{"compound": "Cs₄Au₃Ag", "space_group": "Pmm2", "method": "MACE-MPA-0 (machine-learned potential)", "B_0 [GPa]": 12}
{"compound": "La₃Cd₂", "space_group": "I4/mmm", "method": "HSEsol", "DOS near E_F (about ±0.2 eV) [states/eV per atom]": 0.957}